DFT results

| formula | symmetry | theory | bulk modulus [GPa] |
|---|---|---|---|
| yttrium platinum telluride (Y<sub>2</sub>PtTe<sub>2</sub>) | R-3m | DFT-r2SCAN | 19 |
| silver platinum telluride (AgPt<sub>4</sub>Te<sub>4</sub>) | P-3m1 | r²SCAN+D4 | 74 |